DFT results

Rb5AgSb2 (rubidium silver antimonide) (R-3m), neutral vacancy on the Ag sublattice (V_Ag), 32-atom supercell
functional: MS1
net spin magnetic moment per cell: 0.999 μB
largest atomic spin magnetic moment: 0.145 μB

TlNiGaF6 (thallium nickel gallium fluoride) (P312), neutral interstitial Tl (Tl_i), 27-atom supercell
functional: AM05
net spin magnetic moment per cell: 5 μB
largest atomic spin magnetic moment: 1.490 μB

Ga3NPAs (P3m1), neutral H interstitial, 48-atom cell
functional: MS-B86bl
remark: doubtful: the moment doesn't fit the electron count, so bands are partly filled on this k-mesh
net spin magnetic moment per cell: 0.557 μB
largest atomic spin magnetic moment: 0.064 μB

InCuFe2Se4 (indium copper iron selenide) (I-42m), neutral vacancy on the Fe sublattice (V_Fe), 32-atom supercell
functional: DFT (r2SCAN)
remark: doubtful: the moment doesn't fit the electron count, so bands are partly filled on this k-mesh
net spin magnetic moment per cell: 5.812 μB
largest atomic spin magnetic moment: 3.618 μB

Hf2MoO6 (hafnium molybdenum oxide) (C2/m), vanadium replacing Hf, 12.5% V doping
functional: DFT (PBEsol)
net spin magnetic moment per cell: 8.999 μB
largest atomic spin magnetic moment: 1.486 μB

Sr4Ti3O10 (strontium titanium oxide) (I4/mmm), Ga replacing Ti (Ga_Ti) (site 2 of 2), 16.7% Ga doping
functional: hybrid DFT (HSE06)
remark: doubtful: the k-mesh, or the interpolation on it, may be too coarse
net spin magnetic moment per cell: 1 μB

beta-tellurium monoiodide (C2/m), Sb replacing Te (Sb_Te) (5-fold site), site fraction 1/12
functional: TM
net spin magnetic moment per cell: 1 μB
largest atomic spin magnetic moment: 0.213 μB

Sn2TiO4 (tin titanium oxide) (P4_2/mbc), As replacing O (As_O) (next to 1 Sn and 2 Ti), site fraction 1/16
functional: optB88-vdW
remark: doubtful
net spin magnetic moment per cell: 0.473 μB
largest atomic spin magnetic moment: 0.090 μB

wadsleyite (magnesium orthosilicate) (Imma), Ni replacing Mg (Ni_Mg) (site 2 of 3), site fraction 1/16
functional: AK13
net spin magnetic moment per cell: 1.998 μB
largest atomic spin magnetic moment: 1.663 μB

K2NaInSb2 (potassium sodium indium antimonide) (Cmce), neutral vacancy on the Sb sublattice (V_Sb) (4-fold site), 24-atom supercell
functional: DFT (PBEsol)
remark: doubtful
net spin magnetic moment per cell: 0.313 μB
largest atomic spin magnetic moment: 0.025 μB

Ge2As2Te5 (P-3m1), Cr replacing Ge (Cr_Ge), site fraction 1/8
functional: rVV10
remark: doubtful: the moment doesn't fit the electron count, so bands are partly filled on this k-mesh
net spin magnetic moment per cell: 3.762 μB
largest atomic spin magnetic moment: 3.303 μB

FeCaTeO6 (P312), neutral interstitial O (O_i), 27-atom supercell
functional: DFT-LDA
net spin magnetic moment per cell: 8.001 μB
largest atomic spin magnetic moment: 1.790 μB